Task: estimate the DD-RSH-CAM result for Sr3La4O9 [R3].
Answer: calculated band gap 6.01 eV